* InSb in P42/mnm, (100) surface, 11.9 Å film: DFT-PBEsol calculated VBM–CBM gap 0.36 eV [observed: bulk InSb (sphalerite, F-43m): band gap 0.18 eV (at Γ)]
* Pb6S5Te in P-3m1, No. 164, Sb_{S} center (site 2 of 3), 1/15 substitution: DFT-HSE06 (remark: doubtful) cell spin magnetic moment 0.500 μB, largest atomic spin magnetic moment 0.056 μB
* ordered GaP0.2As0.4Sb0.4 (100) surface in I-4m2, No. 119, 4.1 Å thick film: optB88-vdW ionization potential 4.96 eV
* Ba2SrAg (010) surface in Pnma, No. 62, 5.5 Å thick film: DFT-HSE06 calculated VBM–CBM gap 0.00 eV
* LuScO2 in R-3m, No. 166: DFT-PBEsol G_Hill 58.67 GPa, Young's modulus (Voigt–Reuss–Hill average) 152.9 GPa, elastic stiffness coefficient c11 192.2 GPa, elastic stiffness coefficient c12 68.40 GPa, elastic stiffness coefficient c13 97.18 GPa, elastic stiffness coefficient c33 294.0 GPa
* enargite-type Cu3PS4, I_{S} center (site 2 of 3), dopant: I, 12.5%: DFT-r2SCAN lattice parameter a 7.306 Å, lattice constant b 6.395 Å, length of lattice vector c 6.306 Å, average distance from the dopant site to its 4 nearest neighbors 2.669 Å, relative change in volume per atom 7.391 %
* TiW2 in I4/mmm, (001) surface, 19.0 Å film: DFT-PBEsol workfunction 4.19 eV
* YSc3C2S2 in P3m1: DFT-PBEsol formation energy per atom -1.37 eV per atom